Computed values

isolated system of one neutral beryllium atom and one neutral silicon atom, lowest-energy state found, with respect to the isolated atoms / scalar-relativistic MP2 (remark: not checked against measurements) / pair potential V(r) at r = 1.2 Å: 11.38 eV / pair potential V(r) at r = 1.3 Å: 7.613 eV / pair potential V(r) at r = 1.4 Å: 4.866 eV / pair potential V(r) at r = 1.5 Å: 2.924 eV / pair potential V(r) at r = 1.6 Å: 1.344 eV / pair potential V(r) at r = 1.8 Å: -0.311 eV
CH2CHCH* dissociation to CHCHCH* + H* at the (111) surface of nickel / optB88-vdW//rev-vdW-DF2 (remark: the same calculation in rev-vdW-DF2 missed its lab check) / E_TS − E_IS, with the adsorbed reactant as initial state: 0.49 eV
hydrogen-terminated silicon (111) with one Si-H bond per top-layer atom, etch step (*Si)GeH3 + HF(g) + H2O(g) → *SiH + GeH3F(g) + H2O(g) (HF breaking the last Ge-Si back bond, with H2O as the proton's relay), simulation box with 1.15 nm² in-plane area / r2SCAN+rVV10 (remark: the saddle covers only part of the step) / Ge-F distance at the transition state (a bond that the reaction forms): 1.90 Å / O-H distance at the transition state (a bond that the reaction forms): 1.10 Å / Si-H distance at the transition state (a bond that the reaction forms): 3.57 Å / fluorine–hydrogen separation in the transition state for the bond that breaks: 1.27 Å / oxygen–hydrogen separation in the transition state for the bond that breaks: 0.99 Å / germanium–silicon separation in the transition state for the bond that breaks: 2.99 Å
4H-carborundum, oxygen–hydrogen defect pair (O_C–H_i), 4H polytype, charge 0, spin 1/2, on the quasi-cubic site of C, about C1 symmetry, nucleus: Si with 1 H at 1.74 Å and 3 C at 1.86 to 1.89 Å, with the most spin / hybrid DFT (HSE06) (remark: this charge is never the stable one; the isotropic part lacks core polarization) / ²⁹Si isotropic hyperfine coupling constant: -438 MHz / axial component b of the ²⁹Si hyperfine tensor (A∥ = a + 2b): -48.7 MHz
α-cristobalite SiO2(101) surface with 4.9 single silanols/nm², etch step (*O)2SiF2 + SF4(g) → (*O)SiF3 + *OSF3 (SF4 breaking the Si-O back bond; once the site has reacted with 1 HF), simulation box with 1.63 nm² in-plane area / HSE06-D3(BJ)//r2SCAN+rVV10 (remark: r2SCAN+rVV10 missed its lab check on barriers) / E_act (adsorbed reactants → TS): 1.28 eV / relative TS energy (separated reactants = 0): 0.81 eV / reverse barrier height: 0.33 eV / overall energy barrier (largest rise from any state to a later one): 1.28 eV
copper (space group Fm-3m, cubic), (111) cleavage with La replacing Cu atoms at the fracture plane, La areal density 4.52 nm⁻², i.e. 1 per 4 in-plane primitive cells, uncharged cell, interlayer spacing 2.06 Å at the cut / RPBE on rescaled r2SCAN geometries (remark: not checked against measurements; the guests by themselves already part the crystal) / change in the work of rigid separation from the pure host value, per lanthanum atom: -1.38 eV / ideal cleavage strength (rigid separation, estimated at the opening where the r2SCAN stress peaks): 6.62 GPa / estimated change in peak cohesive stress (σ_max − σ_max,pure)/σ_max,pure at the r2SCAN peak-traction opening: -61.8 %
an adlayer of Me-amd on Si-terminated IrSi(011) (axes b < a < c), 1.57 nm² cell, Me-amd: N,N'-dimethylacetamidinate / r2SCAN+rVV10//rev-vdW-DF2 (remark: not checked against measurements) / adsorbate formation energy, averaged over all adsorbates at 0.6/nm², with respect to CH4(g), NH3(g) and H2(g): 2.74 eV / adsorbate formation energy, averaged over all adsorbates at 1.3/nm², with respect to CH4(g), NH3(g) and H2(g): 2.83 eV / adsorbate formation energy, averaged over all adsorbates at 1.9/nm², with respect to CH4(g), NH3(g) and H2(g): 2.98 eV / adsorbate formation energy, averaged over all adsorbates at 2.5/nm², with respect to CH4(g), NH3(g) and H2(g): 3.05 eV / adsorbate formation energy, averaged over all adsorbates at 3.2/nm², with respect to CH4(g), NH3(g) and H2(g): 3.25 eV / adsorbate formation energy, averaged over all adsorbates at 3.8/nm², with respect to CH4(g), NH3(g) and H2(g): 3.54 eV
aluminium (space group Fm-3m, cubic), close-packed B-type step (triangular microfacet) on the (111) surface, unreconstructed monatomic step, vicinal (553) surface, terrace width 10.7 Å, Al atom with coordination number 7 (cutoff 3.41 Å) / DFT (PBEsol) / outward displacement from the bulk position normal to the vicinal surface: -0.07 Å / average relative bond-length change Δd/d_bulk: -1.2 %